DFT results

## ScHf2NbO8 [Cmm2]
MACE-MPA-0 (machine-learned potential) results
bulk modulus: 192 GPa

## TiSiC2 [No. 156]
PET-OMat-S+D3(BJ) (machine-learned potential) results
shear modulus (Hill average): 76.57 GPa
Young's modulus (Hill average): 201.7 GPa
elastic constant C11: 335.8 GPa
elastic constant C12: 115.0 GPa
elastic constant C13: 102.4 GPa
elastic constant C33: 341.8 GPa